## cubic perovskite BaTiO3, starting from the Pm-3m structure
DFT (PBE) results
G_Hill: 106.9 GPa
aggregate Young's modulus Y (VRH): 263.2 GPa
elastic tensor component C11: 283.3 GPa
elastic tensor component C12: 103.2 GPa
elastic tensor component C44: 119.8 GPa
experiment: Young's modulus = 120 GPa (cubic, ceramic, above Tc), C11 = 214 GPa (cubic), C12 = 140 GPa (cubic), C44 = 119 GPa (cubic); BaTiO3 (tetragonal, P4mm): shear modulus = 67 GPa (293 K, polycrystal average from single-crystal data)

## Hf1 O4 W1 (space group Pc, No. 7)
MACE-MPA-0 (machine-learned potential) results
G_Hill: 64.57 GPa
aggregate Young's modulus Y (VRH): 173.7 GPa
isotropic Poisson ratio (VRH): 0.345
longitudinal wave speed c_L in a polycrystal: 5.207 km s⁻¹
transverse acoustic velocity v_T in polycrystalline form: 2.534 km s⁻¹
θ_D^el: 373.0 K

## La6AlSn (space group P4/mmm)
PET-OMat-S (machine-learned potential) results
G_Hill: 19.23 GPa
aggregate Young's modulus Y (VRH): 49.50 GPa
elastic tensor component C11: 53.49 GPa
elastic tensor component C12: 30.30 GPa
elastic tensor component C13: 31.25 GPa
elastic tensor component C33: 56.48 GPa

## RbTeSeO6 (space group Imma)
SevenNet-l3i5 (machine-learned potential) results
G_Hill: 68.93 GPa
aggregate Young's modulus Y (VRH): 168.9 GPa

## Au1 In3 Ni2 (space group Cccm, No. 66)
SevenNet-l3i5 (machine-learned potential) results
G_Hill: 29.98 GPa
aggregate Young's modulus Y (VRH): 81.79 GPa

## Hf1 N3 V1 Zr1 (space group P-3m1, No. 164)
MACE-MPA-0 (machine-learned potential) results
G_Hill: 113.8 GPa
aggregate Young's modulus Y (VRH): 296.8 GPa
elastic tensor component C11: 400.0 GPa
elastic tensor component C12: 173.8 GPa
elastic tensor component C13: 187.9 GPa
elastic tensor component C33: 375.5 GPa

## CdHgSe2 (space group P-4m2)
DFT (PBE) results
G_Hill: 13.99 GPa
aggregate Young's modulus Y (VRH): 37.95 GPa
structural energy difference relative to the Pmn21 form: 0.69 meV/atom
isotropic Poisson ratio (VRH): 0.356
longitudinal wave speed c_L in a polycrystal: 3.122 km s⁻¹
transverse acoustic velocity v_T in polycrystalline form: 1.475 km s⁻¹

## Sn (space group Fm-3m)
PET-OMat-S (machine-learned potential) results
G_Hill: 7.53 GPa
aggregate Young's modulus Y (VRH): 21.45 GPa
elastic tensor component C11: 51.77 GPa
elastic tensor component C12: 44.04 GPa
elastic tensor component C44: 11.75 GPa
experiment: Sn (I41/amd): shear modulus = 20 GPa, Young's modulus = 45 GPa (293 K)

## diamond cubic Si (space group Fd-3m)
BLYP results
G_Hill: 59.78 GPa
aggregate Young's modulus Y (VRH): 140.2 GPa
elastic tensor component C44: 71.09 GPa
transverse acoustic velocity v_T in polycrystalline form: 5.271 km s⁻¹
θ_D^el: 619.6 K
experiment: shear modulus = 64.1 GPa, Young's modulus = 170 GPa (single crystal, bulk value), C44 = 79.57 GPa (diamond, 293 K), transverse speed of sound = 5.344 km/s (cubic, 0 K), Debye temperature = 647 K (calorimetric, low-temperature limit, T to 0 K)

## Ga1 In2 Sb3 (space group Imm2, No. 44)
PET-OMat-S (machine-learned potential) results
G_Hill: 19.37 GPa
aggregate Young's modulus Y (VRH): 49.58 GPa
isotropic Poisson ratio (VRH): 0.280
Vickers hardness H_V from an empirical formula: 2.924 GPa
longitudinal wave speed c_L in a polycrystal: 3.437 km s⁻¹
transverse acoustic velocity v_T in polycrystalline form: 1.899 km s⁻¹

## PtNi3Al4 (space group R3)
MACE-MPA-0 (machine-learned potential) results
G_Hill: 73.98 GPa
aggregate Young's modulus Y (VRH): 193.1 GPa
elastic tensor component C11: 260.3 GPa
elastic tensor component C12: 114.1 GPa
elastic tensor component C13: 121.0 GPa
elastic tensor component C33: 252.4 GPa

## defect chalcopyrite CdIn2Se4 (space group I-4)
vdW-DF-cx results
G_Hill: 16.04 GPa
aggregate Young's modulus Y (VRH): 41.86 GPa
elastic tensor component C11: 45.98 GPa
elastic tensor component C12: 28.92 GPa
elastic tensor component C13: 30.48 GPa

## ordered Ga0.5Al0.5BN2 (space group P-6m2, No. 187)
MACE-MPA-0+D3(BJ) (machine-learned potential) results
G_Hill: 45.61 GPa
aggregate Young's modulus Y (VRH): 122.8 GPa
elastic tensor component C11: 479.1 GPa
elastic tensor component C12: 360.1 GPa
elastic tensor component C13: 19.04 GPa
elastic tensor component C33: 68.98 GPa

## ScGaO3 (space group R32)
DFT (PBEsol) results
G_Hill: 83.24 GPa
aggregate Young's modulus Y (VRH): 219.3 GPa
elastic tensor component C11: 337.8 GPa
elastic tensor component C12: 161.7 GPa
elastic tensor component C13: 131.7 GPa

## C1 Gd3 Ti1 (space group Pm-3m, No. 221)
SevenNet-0 (machine-learned potential) results
G_Hill: 30.73 GPa
aggregate Young's modulus Y (VRH): 79.22 GPa
elastic tensor component C11: 124.0 GPa
elastic tensor component C12: 31.84 GPa
elastic tensor component C44: 23.32 GPa
isotropic Poisson ratio (VRH): 0.289

## BiIn2GaS6 (space group R3)
SevenNet-0 (machine-learned potential) results
G_Hill: 15.33 GPa
aggregate Young's modulus Y (VRH): 42.72 GPa
elastic tensor component C11: 97.98 GPa
elastic tensor component C12: 65.93 GPa
elastic tensor component C13: 48.03 GPa
elastic tensor component C33: 87.43 GPa